alpha-GaN, Ta_Ga, charge +1, spin 1/2, about Cs symmetry, nucleus: Ga with 4 N at 1.93 to 1.97 Å, 3.28 Å from the atom with the most spin, mean of 2 alike | PBEsol on HSE06 geometries (remark: the isotropic part lacks core polarization) | A_iso(⁶⁹Ga) 40.1 MHz | dipolar hyperfine coupling T(⁶⁹Ga) (A∥ = A_iso + 2T) 1.70 MHz